Sr2MgWN4 (Pmmn) / r2SCAN + SOC / energy separation of the spin-split valence bands 0.00 meV / coefficient α of the SOC-induced valence-band spin splitting 0.00 eV Å / conduction-band spin splitting Δc 0.00 meV / spin-splitting parameter α of the conduction band 0.00 eV Å
AuIrS2 (C2/c) / r2SCAN + SOC / energy separation of the spin-split valence bands 0.00 meV / coefficient α of the SOC-induced valence-band spin splitting 0.00 eV Å / conduction-band spin splitting Δc 0.00 meV / spin-splitting parameter α of the conduction band 0.00 eV Å
LiAsSeS (Pm, no. 6) / r2SCAN + SOC / energy separation of the spin-split valence bands 82 meV / conduction-band spin splitting Δc 120 meV
MgHgTe2 (Pmn21) / r2SCAN + SOC / energy separation of the spin-split valence bands 0.00 meV / coefficient α of the SOC-induced valence-band spin splitting 0.24 eV Å / conduction-band spin splitting Δc 0.00 meV / spin-splitting parameter α of the conduction band 0.35 eV Å